HSE06 fit to orders, Monte Carlo gives AlO$_{3}$V (R3c, #161) a Curie temperature T$_{C}$ from exchange parameters fitted to HSE06 energies of magnetic configurations of 44 K.